r2SCAN+rVV10 predicts that a gain peak (mostly the O-H stretch of weakly hydrogen-bonded OH bonded to Si) in the infrared difference spectrum (after less before, reacting groups only, field normal to the surface, 20 cm-1 line width) of the step O-SiMe3* + MoO2Cl2 → O-MoO2Cl* + SiMe3Cl (earlier: SiMe3(NMe2) binds at O-H and loses NMe2 as HNMe2) on low-cristobalite SiO2(101) (single-silanol coverage: 4.9 nm⁻²) (1.6 nm² cell) (remark: such values missed their lab check in r2SCAN+rVV10; the product may have lower forms) has a harmonic vibrational wavenumber ν̃ of 3739 cm^-1.